When TiAl (titanium monoaluminide) in P4/mmm, #123 (L10 structure, in biaxial tension in (100), equal strains in the plane, free along its normal) is calculated with r2SCAN (remark: run without spin, though a magnetic state lies lower at the highest stress), the average in-plane true stress at 10% biaxial strain is 9.96 GPa, the average in-plane true stress at 10.5% biaxial strain is 9.85 GPa, the average in-plane true stress at 11% biaxial strain is 9.40 GPa and the average in-plane true stress at 12% biaxial strain is 6.50 GPa. We ran PBEsol on NbN in Fm-3m (in biaxial tension in (110), equal strains in the plane, free along its normal) (remark: in r2SCAN the structure is unstable, or nearly so, even before it's strained) and found that its average in-plane true stress at 0.8% biaxial strain is 4.00 GPa, its average in-plane true stress at 2% biaxial strain is 9.99 GPa, its average in-plane true stress at 4% biaxial strain is 18.6 GPa, its average in-plane true stress at 6% biaxial strain is 24.9 GPa, its average in-plane true stress at 8% biaxial strain is 29.0 GPa and its average in-plane true stress at 10% biaxial strain is 31.4 GPa. We ran r2SCAN on LiTaO3 (lithium metatantalate) in R3c, #161 (LiNbO3-type structure, in biaxial tension in (0001), equal strains in the plane, free along its normal) (remark: the structure may change to another form before the highest stress; past the first instability in r2SCAN) and found that its average in-plane true stress at 14.5% biaxial strain is 18.8 GPa, its average in-plane true stress at 15% biaxial strain is 19.8 GPa, its average in-plane true stress at 16% biaxial strain is 21.5 GPa, its average in-plane true stress at 18% biaxial strain is 24.4 GPa, its average in-plane true stress at 20% biaxial strain is 26.3 GPa and its average in-plane true stress at 22% biaxial strain is 26.8 GPa. We ran PBEsol on AlAs (aluminium arsenide) in F-43m, #216 (in biaxial tension in (111), equal strains in the plane, free along its normal) and found that its average in-plane true stress at 0.8% biaxial strain is 1.24 GPa, its average in-plane true stress at 2% biaxial strain is 2.96 GPa, its average in-plane true stress at 4% biaxial strain is 5.52 GPa, its average in-plane true stress at 6% biaxial strain is 7.70 GPa, its average in-plane true stress at 8% biaxial strain is 9.47 GPa and its average in-plane true stress at 10% biaxial strain is 10.9 GPa. When Ru (elemental ruthenium) in Fm-3m, #225 (in biaxial tension in (100), equal strains in the plane, free along its normal) is calculated with PBEsol (remark: past the first instability in r2SCAN), the average in-plane true stress at 13% biaxial strain is 33.2 GPa and the average in-plane true stress at 14% biaxial strain is -10.1 GPa.